DFT results

Q: What does Boltzmann equation in r²SCAN+U give for SrCaMn(PO4)2 [P-1]?
A: The share of the lattice thermal conductivity that is tunnelling between modes at 300 K by the Boltzmann equation in r2SCAN+U is 23.00 % and the mean width of the phonons, as a share of their frequency, at 300 K by the Boltzmann equation in r2SCAN+U is 3.30 %.

Q: What does r²SCAN's bands fitted to HSE06's (with spin-orbit coupling) give for wurtzite-stannite copper cadmium germanium sulfide?
A: The band gap of the bands used, in HSE06 with spin-orbit coupling is 1.67 eV.

Task: estimate the r²SCAN+rVV10 result for Tl2Se2S [Cmc21, No. 36].
Answer: volume 28.3 Å³ per atom

Task: estimate the a thermal average over PBEsol's bands (fitted to HSE06's) result for stannite InZn2CuS4.
Answer: electrons' conductivity mass on HSE06's bands 0.202 mₑ

Task: estimate the Boltzmann equation in the hybrid HSE06 result for MgGeAs2 [I-42d] (temperature: 300).
Answer: mean lattice thermal conductivity at 300 K by the Boltzmann equation in HSE06 15.74 W/(m K), lattice thermal conductivity in its worst direction at 300 K by the Boltzmann equation in HSE06 15.04 W/(m K), ratio of the best direction's lattice thermal conductivity to the worst's at 300 K by the Boltzmann equation in HSE06 1.14, mean width of the phonons, as a share of their frequency, at 300 K by the Boltzmann equation in HSE06 0.61 % and share of the lattice thermal conductivity that is tunnelling between modes at 300 K by the Boltzmann equation in HSE06 1.02 %

Task: estimate the DFT-r2SCAN result for FeTb2C4 [Ibam, No. 72].
Answer: volume 13.0 Å³ per atom

Q: What does r²SCAN, from the Fermi surface give for AuSrAs [P63/mmc, No. 194]?
A: The mean plasma frequency is 1.25 eV.

Task: estimate the DFT-r2SCAN result for In3Tl [Pm-3m, No. 221].
Answer: volume 27.3 Å³ per atom